| crystal | symmetry | system | method | elastic Debye temperature [K] |
|---|---|---|---|---|
| Ga6InP4Sb3 | No. 8 | - | PET-OMat-S (machine-learned potential) | 296.2 |
| LaHfPO6 | P312 | on the lattice of LaHfSbO6 | r2SCAN | 377.3 |
| VS | No. 109 | at the lattice parameters of NbS | PBEsol | 509.2 |
| AlGa5P2As4 | No. 25 | - | GFN1-xTB (tight binding) | 292.1 |